{"compound": "tetragonal Na3CdH5", "space_group": "I4/mcm", "method": "r²SCAN", "hole effective mass (harmonic mean over directions) [mₑ]": 1.050}
{"compound": "tetragonal BCl", "space_group": "P42/nmc", "system": "external pressure of 0.5 GPa", "method": "HSE06+D3", "calculated smallest direct gap [eV]": 4.318}